a-InGaZnO₄ (cooling rate 270 K/ps), O atom (bonded to 2 Ga and 1 Zn; 3.22 Å from the defect) at an O vacancy (charge 0; the missing O was bonded to 1 In and 2 Zn; nearest metals Zn at 1.7 Å, Zn at 1.7 Å, In at 2.5 Å, Ga at 3.6 Å and Zn at 3.6 Å) | r2SCAN meta-GGA (remark: not checked against measurements; a learned potential made the glass; with the core hole its sign may differ) | initial-state O 1s binding-energy shift (relative to its element's mean in the defect-free film): 0.11 eV | initial-state O 1s binding-energy shift (relative to the same atom without the defect): -0.11 eV